{"compound": "4H-SiC", "space_group": "P63mc", "system": "vacancy of Si next to interstitial F, 4H polytype, charge -1, spin 1, on the hexagonal site of Si, about Cs symmetry, nucleus: Si with 4 C at 1.81 to 1.91 Å, 1.81 Å from the atom with the most spin, mean of 2 alike", "method": "DD-PBE0 on HSE06 geometries", "net spin on the atom (in its Voronoi cell) [electrons]": 0.006}
{"compound": "model Ru native oxide: disordered RuO2 overlayer on Ru(0001), 3.8 OH per nm²", "system": "reaction O-[C3H9Si]* + Ru(EtCp)2 → O-Ru(EtCp)* + [C3H9Si]EtCp (Ru(EtCp)2 = bis(ethylcyclopentadienyl)ruthenium) at a full inhibitor layer of (dimethylamino)trimethylsilane (bound by SiMe3(NMe2) + H* → SiC3H9* + C2H7N; 2.5 per nm²), less one molecule per cell,, 1.57 nm² supercell, gas pressure 10 Pa", "method": "transition-state theory on optB88-vdW//r²SCAN+rVV10", "remark": "not checked against measurements; a structure isn't fully relaxed; from a constrained structure, not a true saddle; its electronic state is in doubt; one patch of a glass that a learned potential made; other bonds change too; with estimated vibrations", "log10 of the rate constant of the reaction from the adsorbed state in s⁻¹ (250 °C)": -21.6}
{"compound": "amorphous Al2O3 with 7.2 OH per 100 Å² of surface", "system": "reaction [C4H12NSi]* + Mo(CO)6 → [C4H12NSi]Mo(CO)5* + CO at a full inhibitor layer of bis(dimethylamino)dimethylsilane (bound by SiMe2(NMe2)2 + H* → SiC4H12N* + C2H7N; 1.8 per nm²), less one molecule per cell,, 1.11 nm² supercell, gas pressure 10 Pa", "method": "transition-state theory on optB88-vdW//r²SCAN+rVV10", "remark": "not checked against measurements; one patch of a glass that a learned potential made; the slab has a lower form; with estimated vibrations", "log10 of the rate constant of the reaction from the adsorbed state in s⁻¹ (250 °C)": -3.1}
{"compound": "V_O near the a-HfO2/a-InGa3Zn2O8 interface", "system": "site with 2 Ga, 1 In and 1 Zn neighbors in amorphous InGa3Zn2O8, 1.7 Å away from interface 2", "method": "TASK", "remark": "one site in one model; a metastable level in HSE06; includes a wider rearrangement of the stack; not converged with the cell's size; the same calculation in HSE06 missed its lab check", "transition level above valence band of amorphous InGa3Zn2O8 (+1/0) [eV]": 1.00}
{"compound": "Re adatom on free-standing single-layer hexagonal BN with a four-atom vacancy (one N plus its three nearest neighbours) and 6 O-substituted rim atoms", "method": "r²SCAN+rVV10", "remark": "this method missed its lab check", "energy relative to bulk Re (at its deepest site) [eV]": 7.64, "energy relative to bulk Re (at the transition state for passing through) [eV]": 9.03, "energy relative to an adatom on the pristine sheet (at its deepest site) [eV]": -0.10, "energy relative to an adatom on the pristine sheet (at the transition state for passing through) [eV]": 1.29}
{"compound": "dissociation of adsorbed MoOBr4 into MoBr4* and O* on Si-terminated t-MoSi2(112) (tetragonal)", "method": "harmonic transition-state theory on RPBE//rev-vdW-DF2", "remark": "the surface itself rearranges; a lower path, on which other bonds change too, may exist; only an estimate, as no saddle converged", "log10 of the forward rate constant in s⁻¹ (200 °C)": 5.6, "log10 of the forward rate constant in s⁻¹ (300 °C)": 6.7, "log10 of the forward rate constant in s⁻¹ (400 °C)": 7.6}
{"compound": "Rh3Te8", "space_group": "R-3, rhombohedral", "system": "cell and coordinates from the r²SCAN meta-GGA", "method": "PBEsol + Boltzmann transport with a constant mean free path", "remark": "the same calculation in r2SCAN missed its lab check; without dispersion, so weakly bound layers or chains may lie too far apart; so anisotropic that a polycrystal's value can lie far from the mean", "ordinary weak-field Hall coefficient at 295 K (negative if electron-like) (field along a) [×10⁻¹⁰ m³/C]": -19.2, "ordinary weak-field Hall coefficient at 295 K (negative if electron-like) (field along c) [×10⁻¹⁰ m³/C]": -14.7, "ordinary weak-field Hall coefficient at 295 K (negative if electron-like) (averaged over directions) [×10⁻¹⁰ m³/C]": -17.7}
{"compound": "clean ruthenium (0001) surface", "system": "(1,3-cyclohexadiene)(p-cymene)ruthenium adsorbed on a full inhibitor layer of acetic acid (bound by AcOH → C2H3O2* + ½ H2; 7.6 per nm²), less one molecule per cell,, 1.57 nm² supercell, gas pressure 10 Pa", "method": "transition-state theory on rev-vdW-DF2//r²SCAN+rVV10", "remark": "not checked against measurements; with estimated vibrations", "log10 of the equilibrium fractional coverage by the intact molecule, ignoring reactions (250 °C)": -11.3}
{"compound": "gaseous Ta(SH)4", "system": "name: tetrakis(sulfanyl)tantalum", "method": "ωB97M-V//ωB97X-D3(BJ)", "Ta 5d share of the orbital emptied by vertical ionization [%]": 79, "H 1s share of the orbital emptied by vertical ionization [%]": 10, "S 3p share of the orbital emptied by vertical ionization [%]": 5, "root-mean-square radius of the orbital emptied by vertical ionization [Å]": 1.7}
{"compound": "F⁻ attack on a Sn(OH)3-OSn(OH)3 cluster representing SnO2 with Sn–O bond rupture in aqueous medium", "system": "with 6 extra explicit water molecules and 1 M etchant, route where the new group first attaches to the metal", "method": "ωB97M-V/C-PCM//B3LYP-D4", "remark": "this method missed its lab check; includes the metal's uptake of water; the metal may hold too few waters; forms with a further bridge, which can be much lower, were left out", "Gibbs energy of the reactant complex relative to the separated reactants (25 °C) [kJ/mol]": -131.3, "Gibbs energy of the first transition state relative to the separated reactants (Sn-F forms and H transfer, 25 °C) [kJ/mol]": -94.4, "Gibbs energy of the first intermediate relative to the separated reactants (with the bond whole and a new group other than water on the metal, 25 °C) [kJ/mol]": -166.3, "Gibbs energy of the second transition state relative to the separated reactants (H transfer, 25 °C) [kJ/mol]": -85.3, "Gibbs energy of the second intermediate relative to the separated reactants (with the bond whole and a new group other than water on the metal, 25 °C) [kJ/mol]": -89.5, "Gibbs energy of the product complex relative to the separated reactants (25 °C) [kJ/mol]": -118.9}
{"compound": "chlorinated monoclinic HfO2(-111), with 9.2 Cl per nm²", "system": "reaction Hf* + 4 Cl* + 2 PMe3(g) → Hf vacancy + HfCl4(PMe3)2(g) at a top Hf atom (originally bonded to 4 O and 3 Cl), 1.31 nm² cell", "method": "ωB97M-V//r²SCAN+rVV10", "remark": "not checked against measurements; includes the strain of a crowded layer; may include a rearrangement of the surface", "overall reaction energy per atom removed [eV]": -0.30}
{"compound": "Si2H6 adsorbed on I-precovered (5.2 nm⁻²) Si-terminated NbSi2(10-12)", "system": "surface cell area 1.53 nm²", "method": "rev-vdW-DF2", "remark": "this method missed its lab check on clean surfaces; the surface itself rearranges; an adsorbed state may be short-lived", "adsorption energy (negative if bound) [eV]": -0.44}
{"compound": "gas-phase dissociative ionization e⁻ + HfMe(OMe) → HfMe⁺ + OCH3 + 2 e⁻", "method": "ωB97M-V//ωB97X-D3(BJ)", "remark": "not checked against measurements; spin-contaminated", "thermochemical threshold energy at 0 K [eV]": 11.48}
{"compound": "low quartz (silica)", "system": "iridium in an interstitial position, charge +1, spin 1, about C2 symmetry, nucleus: O with 2 Si at 1.63 Å, 2.67 Å from the atom with the most spin, mean of 2 alike", "method": "r²SCAN on HSE06 geometries", "quadrupole coupling eQVzz/h of ¹⁷O [MHz]": -5.14, "net spin on the atom (in its Voronoi cell) [electrons]": 0.071}
{"compound": "1L-NbOCl2 in the NbOI2-type phase", "system": "uniform polarization reversal at fixed lattice", "method": "LDA", "remark": "not checked against measurements", "switching barrier [meV per 8-atom cell]": 2.68}
{"compound": "amorphous In-Ga-Zn oxide (In:Ga:Zn = 4:2:3)", "system": "In atom (bonded to 6 O; 2.98 Å from the defect) at interstitial H (charge -1; as a hydroxyl; nearest metals Ga at 2.4 Å, Zn at 2.5 Å, Ga at 2.8 Å, Ga at 2.9 Å and In at 3.0 Å)", "method": "r²SCAN", "remark": "such values missed their lab check, which had only other elements; a learned potential made the glass; it may ionize in a larger cell; metals trap two of the electrons, and in HSE06 such forms are almost never as stable as charge +1; includes a lasting rearrangement of the glass", "quadrupole coupling C_Q of ¹¹⁵In [MHz]": -181, "field-gradient asymmetry η": 0.74}